{"formula": "half-Heusler RuSbV(110) surface", "sg": "F-43m, no. 216", "case": "6.3 Å thick film", "xc": "r²SCAN+rVV10", "workfunction [eV]": 4.4}